DFT results

ordered In0.25Al0.75P0.75Sb0.25 in No. 25, (001) in-plane biaxial strain of -1.5% by GGA-PBEsol → computed E_g (direct) 0.872 eV
MgLa2SiO6 in No. 148 by HSE → computed E_g (direct) 5.614 eV
GaB2N2P in No. 119 by mBJ → computed E_g (direct) 1.857 eV
AlBP2 in P-4m2, -0.5% uniaxial strain along [110] by r²SCAN0 → computed E_g (direct) 2.343 eV
ordered MgSn0.5Ge0.5N2 in No. 31, uniaxial ε_[100] = -1.5%, ε_⊥ = 0 by r²SCAN → computed E_g (direct) 2.017 eV
Sn2O3 in No. 12 by M08-HX → computed E_g (direct) 5.403 eV
Ag2CdGeSe2S2 in No. 1 by M06 → computed E_g (direct) 2.098 eV
MgAg2PbS4 in P-42m by MGGAC (remark: doubtful: the gap is so narrow that the bands may be crossed or inverted) → computed E_g (direct) 0.236 eV
ordered Mg0.25Cd0.25Zn0.5Se in No. 111 by mBJ → computed E_g (direct) 2.721 eV
GeSi7 in P-43m by B1WC → computed E_g (direct) 1.054 eV
scheelite-type YVO4 in No. 88 by rev-vdW-DF2 → computed E_g (direct) 2.689 eV; vs measured: YVO4 (I41/amd): band gap = 3.7 eV (phosphor host, Eu activated)
ordered Mg0.25Cd0.25Hg0.5Se in No. 6, lattice parameters set to MgCdHg2S4 values by HSE (remark: doubtful: a control may not isolate what it is meant to, or may not be quite as described) → computed E_g (direct) 1.485 eV
ordered GaP0.25As0.5Sb0.25 in No. 82, uniaxially strained by -2% along [110] by r²SCAN → computed E_g (direct) 0.775 eV
Al3NO3 in No. 166 by HISS → computed E_g (direct) 6.939 eV
Ga3BN2P2 in No. 115 by LAK → computed E_g (direct) 0.873 eV
Hf2SnS6 in P-3m1, at 1.5 GPa by M08-HX → computed E_g (direct) 5.007 eV
wurtzite ZnO in P63mc, +1.5% shear strain between [1-100] and [11-20] by DD-r²SCANH → computed E_g (direct) 3.252 eV; vs measured: unstrained ZnO (hexagonal, P63mc): band gap = 3.35 eV
Sn2BiSbS5 in No. 160 by HSE (remark: doubtful: the gap is so narrow that the bands may be crossed or inverted) → computed E_g (direct) 0.170 eV
Zn6TiO8 in Fm-3m by GGA-PBEsol → computed E_g (direct) 1.414 eV
Ba3As2O8 in No. 166 by DSH+SOC → computed E_g (direct) 8.452 eV
ordered Ga0.75Al0.25P0.25Sb0.75 in No. 8, (010) in-plane biaxial strain of +2% by r²SCAN → computed E_g (direct) 0.225 eV
BaZrO3 in No. 194 by HSE → computed E_g (direct) 4.691 eV; vs measured: BaZrO3 (cubic perovskite, Pm-3m): smallest direct gap = 5.3 eV (Gamma-Gamma)
Cd2MgHg2ZnS6 in No. 8, (001) in-plane biaxial strain of -3% by GGA-PBEsol → computed E_g (direct) 0.760 eV
Cs2Sr2BiAs in No. 99 by sX-LDA → computed E_g (direct) 1.031 eV